First-principles data

Q: What does the Bethe-Salpeter equation for an X-ray absorption spectrum (on r2SCAN's bands) give for BiZrO₄ in P-1 (remark: at one of O's 8 sites)?
A: The cross-section at the first peak of the O K edge by the Bethe-Salpeter equation is 1.40 Mb.

Task: estimate the the Bethe-Salpeter equation for an X-ray absorption spectrum (on r2SCAN's bands) result for CsVO₃ in Pbcm (element: O, site: O3) (remark: at one of O's 3 sites).
Answer: cross-section at the first peak of the O K edge by the Bethe-Salpeter equation 2.96 Mb

Task: estimate the the Bethe-Salpeter equation for an X-ray absorption spectrum (on r2SCAN's bands) result for K₂Mo₂O₇ in P-1 (remark: at one of O's 7 sites).
Answer: cross-section at the first peak of the O K edge by the Bethe-Salpeter equation 2.42 Mb

Q: What does the Bethe-Salpeter equation for an X-ray absorption spectrum (on r2SCAN's bands) give for ThSiO₄ in I4₁/amd?
A: The cross-section at the first peak of the O K edge by the Bethe-Salpeter equation is 1.29 Mb.

Q: What does the Bethe-Salpeter equation for an X-ray absorption spectrum (on r2SCAN's bands) give for Ba₂ZnO₃ in C2/c (element: O, site: O4) (remark: at one of O's 4 sites)?
A: The cross-section at the first peak of the O K edge by the Bethe-Salpeter equation is 1.96 Mb.

Q: What does the Bethe-Salpeter equation for an X-ray absorption spectrum (on r2SCAN's bands) give for Rb₃TlO₃ in P2₁/c (remark: at one of O's 3 sites)?
A: The cross-section at the first peak of the O K edge by the Bethe-Salpeter equation is 1.97 Mb.

Q: What does the Bethe-Salpeter equation for an X-ray absorption spectrum (on r2SCAN's bands) give for CdP₄O₁₁ in P-1 (remark: at one of O's 22 sites)?
A: The cross-section at the first peak of the O K edge by the Bethe-Salpeter equation is 3.98 Mb.

Task: estimate the the Bethe-Salpeter equation for an X-ray absorption spectrum (on r2SCAN's bands) result for RbNbB₂O₆ in Pmn2₁.
Answer: cross-section at the first peak of the O K edge by the Bethe-Salpeter equation 0.93 Mb